First-principles data

[r2SCAN+U shifted to the HSE06 gap] Ca2CoReO6 (space group P21/c): static refractive index n(0) = 2.66, optical dielectric constant = 7.05, index of refraction n for 589 nm light = 1.83, long-wavelength Δn = 0.354, Δn at 589 nm = 0.570, optical absorption edge at 1 μm⁻¹ (direct transitions only) = 1.19 eV